With HSE06 ΔSCF on r2SCAN geometries, we obtain for the Ta-La pair (Ta(Hf)–La(Hf)) in monoclinic hafnium(IV) oxide (charge 0, atom: Ta with 7 O at 1.93 to 2.24 Å, part of the defect) (remark: such values missed their lab check, which had only other elements; the frozen core may make Ta's shifts 10 to 20% too large) a Ta 4f XPS chemical shift vs. Ta on the Hf site (q = +1) of -0.38 eV.
Calculations on Al on Zn's site in ZnTe [F-43m] (charge +1) with DFT-PBEsol yield an onsite force constant Φii of the aluminum atom along any direction of 8.1 eV/Å².
With DFT-HSE06, we obtain for an O vacancy with added 2 H near the interface of SiO2 on Si(001) (model 2) (1.4 Å deep in a-SiO2, measured from interface 1) (remark: one site in one model; not checked against measurements) an energy of passivation with H2 molecules as the source or sink of atoms (EF midway between the Si VBM and CBM, negative if exothermic) of -0.50 eV.
Calculations on Ru diffusion along the Σ11 (113)[1-10] symmetric tilt grain boundary in fcc Ir with DFT-PBEsol (remark: the same calculation in r2SCAN missed its lab check) yield a migration energy of the Ru–vacancy pair on Ir sites along [1-10] of 1.33 eV and a migration energy of the Ru–vacancy pair on Ir sites along [33-2] of 2.69 eV.
Calculations on C on O's site next to interstitial Cu in alpha-quartz SiO2 [P3221] (charge +2, spin 1/2, about C1 symmetry, nucleus: O with 2 Si at 1.60 to 1.61 Å, 2.67 Å from the atom with the most spin) with DFT-HSE06 (remark: may be spin-contaminated) yield a ¹⁷O isotropic hyperfine coupling constant of -22.7 MHz, a uniaxial hyperfine constant b of the oxygen-17 nucleus (A∥ = a + 2b) of -5.08 MHz, a nuclear quadrupole coupling constant of ¹⁷O of -4.95 MHz, a quadrupole asymmetry parameter of 0.13, a site spin magnetisation (Voronoi-cell integration) of 0.035 electrons and a net s-electron spin within the atom's projector augmented-wave sphere of 0.003 electrons.
Calculations on Ga migration by the vacancy mechanism in OsAl [Pm-3m] (on Al's site, paired with a vacancy of Al) with PBEsol on r2SCAN geometries (remark: not checked against measurements; an upper bound; activation energies built on it missed their lab check) yield a 3D migration barrier of 3.86 eV and an energy of the highest solute–vacancy exchange transition state above the lowest-energy solute–vacancy pair of 3.36 eV.
Calculations on a PKA on the S sublattice of tungsten(IV) sulfide (2H polytype, bonded to 3 W, 168-atom cell at 0 K, r2SCAN+rVV10 lattice, recoil about 3° off [11-20] and 47° from a bonded neighbour, impact parameter 0.2 Å to the S atom 3.2 Å ahead, single trajectory at 24.8 eV recoil energy) with r2SCAN molecular dynamics yield a potential energy relative to the perfect crystal at 444.04 fs of 13.47 eV and a potential energy relative to the perfect crystal at 664.99 fs of 12.55 eV.
With optB88-vdW//rev-vdW-DF2, we obtain for the reaction SiH4* → SiH3* + H* on Co/Si-terminated CoSi(100) precovered with 3.4 CH2CHCH2 per nm² (1.17 nm² cell) (remark: the same calculation in rev-vdW-DF2 missed its lab check on clean surfaces' barriers; the layer rearranges into a higher form than its reference, and a lower one may exist) an Ea,rev (from separately adsorbed products) of 0.25 eV and a transition-state energy relative to the gas-phase reactant of -0.53 eV.